compound & symmetry & system & method & result \\
\hline
beta-Si3N4 & P63/m & P on Si's site next to interstitial H, charge 0, Cs symmetry & r2SCAN meta-GGA & length of the defect's H-N bond 1.004 angstrom; d(H···N) from the defect H to the closest acceptor it faces 2.252 angstrom; net integrated spin magnetization 0 μ_B \\
wurtzite GaN & P63mc, no. 186 & H_i–Li_Ga, q = -1, C3v & HSE06 at r2SCAN's lattice & length of the defect's H-N bond 1.010 angstrom; length of the defect's Li-H bond 1.822 angstrom \\